{"formula": "LaYHf2O7", "sg": "Imma", "xc": "PBEsol", "atomic volume [Å³/atom]": 13.3}